We ran r2SCAN on Cr5SnSe8 (space group Cm) and found that its unscreened plasma frequency is 0.97 eV, its root-mean-square Fermi velocity is 1.78 ×10⁵ m/s, its bulk resistivity × electron mean free path is 104 ×10⁻¹⁶ Ω m², its lowest Drude plasma frequency is 0.41 eV, its largest principal value of ω_p is 1.49 eV and its product of resistivity and electron mean free path along the most favourable axis is 46.9 ×10⁻¹⁶ Ω m². We ran r2SCAN on Ba5RhPd (space group C2/c) and found that its unscreened plasma frequency is 1.62 eV, its root-mean-square Fermi velocity is 2.64 ×10⁵ m/s, its bulk resistivity × electron mean free path is 52.2 ×10⁻¹⁶ Ω m², its lowest Drude plasma frequency is 1.47 eV, its largest principal value of ω_p is 1.73 eV and its product of resistivity and electron mean free path along the most favourable axis is 46.2 ×10⁻¹⁶ Ω m².